Pd2YSi2 [I4/mmm] | r2SCAN meta-GGA (remark: not checked against measurements) | PDOS_Pd-s(E_F)/ΣPDOS(E_F) 3 % | Pd p-orbital share of the PDOS at E_F 3 % | Pd d contribution to the projected density of states at the Fermi level 32 %
wurtzite BeO, Zn incorporated on the Be sublattice, direction-averaged, defect charge -2, carrier-phonon scattering not included | PBEsol (partly with r²SCAN force constants) + T-matrix and Boltzmann transport (remark: the same calculation in r2SCAN missed its lab check on dopants that give free carriers; the defect's scattering is probably a little low) | critical defect concentration for a 10% drop in κ_L at 300 K 2.9e+18 cm^-3 | critical defect concentration for a 50% drop in κ_L at 300 K 3.4e+19 cm^-3